r2SCAN+rVV10 gives Sr6RhPd in Amm2 a volume of 37.6 Å³ per atom.
r2SCAN+U gives Sr2CoTeO6 in P21/c a volume of 12.6 Å³ per atom.